Q: What does HSE06 give for vanadium on the Cd site in CdBeS2 (No. 122)?
A: The transition level above valence band (+1/0) is 1.53 eV, the transition level below conduction band (+1/0) is 2.00 eV, the transition level above valence band (0/-1) is 3.51 eV and the transition level below conduction band (0/-1) is 0.01 eV.

Q: What does r²SCAN give for the (100) surface of Co2FeSi (Fm-3m) (ending in half a plane of FeSi over 2 Co)?
A: The moment within spheres of topmost atoms (Fe) is 3.13 μB and the moment within spheres of topmost atoms (Co) is 1.43 μB.

Task: estimate the HSE06 result for the Mg_{Zr}–F_{i} center in monoclinic ZrO2 (remark: Mg_Zr–F_i(-1) can rearrange into a lower defect; Mg_Zr–F_i can rearrange into a lower defect; the host may rearrange around F_i(0); F_i can rearrange into a lower defect).
Answer: binding energy (positive if they attract) (between neutral defects) 0.39 eV

Q: What does r2SCAN with HSE06 band edges give for v_{F} in TmMoO4F (No. 12) (remark: further charges may be stable; 4f levels left out)?
A: The transition level above valence band (+1/0) is 3.56 eV and the transition level below conduction band (+1/0) is 1.65 eV.